Simulation summary

Al substituting for Ti at the Σ5 (210)[001] symmetric tilt grain boundary in rock-salt TiN, one solute atom per 0.80 nm² by DFT (r2SCAN) (remark: not checked against measurements) => ΔW_sep per solute atom (Rice-Wang), solute at the most stable site of either fracture surface, negative for embrittlement 0.03 eV, ΔW_sep (solute at its lowest-energy fracture-surface site) 0.01 J m-2, segregation energy at the free surface for the solute in its preferred site on either fracture surface, zero at a substitutional site in bulk TiN (negative = segregates) -0.01 eV